crystal & system & method & cleavage energy [J/m²] \\
\hline
tetradymite Bi$_{2}$Te$_{2}$S & nanosheet, 1 layer & PET-MAD-S 1.6+D3(BJ) (machine-learned potential) & 0.34 \\